DFT results

Be4As2O (I-42d); r2SCAN+rVV10; formation energy per atom: -0.8 eV per atom
CaZr4Al2C3 (P-3m1); r²SCAN; formation energy per atom: -0.7 eV per atom
NaTi9Ta4NS25 (P1); r²SCAN; formation energy per atom: -1.4 eV per atom
Ba12MoSn2SbP12 (P1); r2SCAN+rVV10; formation energy per atom: -1.1 eV per atom
Zr3Co4Ge4 (Immm); r²SCAN; formation energy per atom: -0.6 eV per atom
MnFeOs3 (Cmcm); r²SCAN; formation energy per atom: 0.0 eV per atom
BaMg16Zn15Te32 (C2); HSEsol; formation energy per atom: -0.8 eV per atom
TiMnSi4 (F222); r²SCAN; formation energy per atom: -0.3 eV per atom